Formula  Symmetry  Case  Functional  Remark  Result
Ti2S3Te  P3m1  -  r²SCAN  doubtful: it includes the strain energy of another functional's geometry  enthalpy of formation -1.34 eV/atom
Na3TeF  Pm-3m  -1.6% biaxial strain in the (001) plane  WC  -  lowest ω_opt(Γ) (< 0 if imaginary) 102.3 1/cm